| compound | space group | experiment | theory | remark | result |
|---|---|---|---|---|---|
| rhombohedral La2NiMnO6 | R-3 | La2NiMnO6 (double perovskite): Curie-Weiss temperature = 274 K (ceramic, Curie-Weiss fit) | r²SCAN+U fit to orders | - | spin-wave bandwidth (total-energy mapping method) 184 meV; θCW (fit to energies of magnetic configurations) 340 K; spin stiffness D (fit to magnetic orderings) 152 meV Å² |
| Li3Fe2InO6 | C2/m | - | r²SCAN+U | - | maximum magnetic moment on an individual atom 4.01 μB; saturation magnetic polarisation Js 0.00 T; energy change from FM to the most stable non-FM ordering -3 meV per magnetic atom |
| Co2O5P | P4122, No. 91 | - | r²SCAN+U | - | ρ_calc 4.36 g/cc; energy relative to the most stable decomposition products 29 meV atom⁻¹ |
| KSbSr | Pnma, No. 62 | - | GGA-PBE | - | ρ_calc 3.38 g/cc; cohesive energy (E_coh) 2.53 eV/atom |
| Fe2GeO5 | P-1, No. 2 | - | r²SCAN | - | net magnetic moment μ 0.00 Bohr magnetons per atom |
| Cu2MnO4 | Fd-3m, No. 227 | - | r²SCAN | - | formation energy per atom -1.16 eV/atom |
| As2Be4Eu3Si2 | P-3m1, No. 164 | - | r²SCAN+rVV10 | the magnetic order is undecided | net magnetic moment μ 1.91 Bohr magnetons per atom |
| Cr3LuSe6 | R-3, No. 148 | - | r²SCAN+rVV10 | - | exchange splitting of the conduction band minimum 0.78 eV |
| CaCuSi | P63/mmc, No. 194 | - | r²SCAN | - | ρ_calc 3.63 g/cc; cohesive energy (E_coh) 3.97 eV/atom; N(EF) 0.618 per eV per atom |
| AgF6Ni2Rb | R32, No. 155 | - | r²SCAN+U | - | maximum magnetic moment on an individual atom 1.74 μB; saturation magnetic polarisation Js 0.00 T; energy change from FM to the most stable non-FM ordering -61 meV per magnetic atom |
| calcite-type BGaO3 | R-3c, No. 167 | - | PBE0 | - | Eg (PBE0) 6.96 eV |
| Fe2IrO6 | P42/mnm, No. 136 | - | r²SCAN | - | formation energy per atom -1.25 eV/atom |
| O3Ti2 | C2/c, No. 15 | - | r²SCAN+U+rVV10 | - | net magnetic moment μ 0.00 Bohr magnetons per atom |
| In2LaMg2Pt | Cmcm, No. 63 | - | r²SCAN | - | formation energy per atom -0.61 eV/atom |
| Cu3O4 | Pm-3n | - | r²SCAN | - | formation energy per atom -0.51 eV/atom |
| Na5Ag2F8 | Cmmm | - | r²SCAN | - | mean atomic volume 13.5 A^3/atom |
| OTl | R-3m, No. 166 | - | r²SCAN+rVV10 | - | ρ_calc 11.20 g/cc; cohesive energy (E_coh) 3.37 eV/atom; N(EF) 0.008 per eV per atom |
| ReTa3 | Fm-3m, No. 225 | - | r²SCAN | - | bulk modulus K 250 GPa |
| B2 IRb | - | - | DD-RSH-CAM with spin-orbit coupling | - | theoretical minimum direct energy gap less the fundamental gap with the dielectric-dependent range-separated hybrid DD-RSH-CAM 0.00 eV |
| Sr(OH)2 | Pnma | formation enthalpy = -968.9 kJ/mol (298 K) | r²SCAN+rVV10 | - | formation energy per atom -2.01 eV/atom |
| KCa(OH)3 | P1 | - | r²SCAN | - | formation energy per atom -1.76 eV/atom |
| AlNaSe2 | I-42d, No. 122 | - | HSE | - | theoretical electronic band gap 3.68 eV |
| KBaCo4P4 | Cmmm | - | PBEsol+DMFT at 600 K with a fixed double counting | - | magnetic-ion character at the poorer band edge in DMFT, set to 0 if gapless or if a wide band determines the gap 0.0 % |
| AuLuTe2 | P-421m, No. 113 | - | HSE | - | theoretical direct band gap 0.87 eV |